{"formula": "GaPtZr4", "sg": "I422, No. 97", "case": "Y substitutional on Zr, 1 in every 16 substituted", "xc": "PBEsol", "density of states within about 0.4 eV of the Fermi energy [states/eV per atom]": 1.094}